DFT results

Compound	System	Functional	Remark	Result
3C-SiC	B_C–V_C, 3C polytype, charge 0, spin 1/2, about Cs symmetry, nucleus: C with 4 Si at 1.87 to 1.88 Å, 1.87 Å from the atom with the most spin, mean of 2 alike	r2SCAN on HSE06 geometries	-	Voronoi spin population of the atom 0.034 electrons
zinc-blende SiGe	Cd_Si center, an ordered alloy, charge 0, spin 1, about C3v symmetry, nucleus: Ge with 3 Si at 2.36 to 2.38 Å and 1 Cd at 2.60 Å, with the most spin, mean of 3 alike	DD-PBE0 on HSE06 geometries	the ground state is unsure; probably depends on the cell's size	Voronoi spin population of the atom 0.191 electrons
ferroelectric orthorhombic HfO₂	Si_Hf–Ti_Hf, charge +1, spin 1/2, about C1 symmetry, nucleus: Hf with 7 O at 2.00 to 2.58 Å, 2.58 Å from the atom with the most spin	HSE	a lower, rearranged state exists; the electron may be partly the host's own	Voronoi spin population of the atom -0.004 electrons; d-orbital spin population in the atom's PAW sphere -0.004 electrons
hafnon (HfSiO₄)	Y_Hf–V_O, charge 0, spin 1/2, about Cs symmetry, nucleus: Y with 7 O at 2.17 to 2.36 Å, part of the defect, 3.66 Å from the atom with the most spin	DD-PBE0 on HSE06 geometries	this charge is never the stable one	Voronoi spin population of the atom 0.065 electrons